First-principles data

PtFe4 [No. 166] / r2SCAN meta-GGA / density: 10.91 g cm⁻³ / decomposition energy (negative if stable): 8 meV atom⁻¹ / cohesive energy of the solid: 5.04 eV per atom / N(E_F): 0.49 per eV per atom
NaCl-type zirconium monosulfide / r2SCAN meta-GGA / density: 5.74 g cm⁻³ / cohesive energy of the solid: 5.88 eV per atom / N(E_F): 0.658 per eV per atom